{"formula": "Sb₂STe₂", "sg": "R3m", "xc": "PET-OMAD-S+D3(BJ) (machine-learned potential)", "softest optical mode frequency at q = 0 (negative if unstable) [1/cm]": 57.00}
{"formula": "Ta₃Nb₄VC₈", "sg": "Cm", "xc": "DFT (PBEsol)", "ΔEf [eV atom⁻¹]": -0.21}
{"formula": "Ge₂Si", "sg": "P3m1", "case": "(112̄0) surface plane, 5.9 Å thick hydrogen-passivated film", "xc": "DFT (r2SCAN)", "ionization energy [eV]": 4.82}
{"formula": "InGa₃Se₃S", "sg": "P3m1", "case": "Hg replacing In (Hg_In), on 1 of 4 sublattice sites", "xc": "r2SCAN+D3(BJ)", "remark": "doubtful: it includes the strain energy of another functional's geometry", "substitutional energy [eV]": 1.62}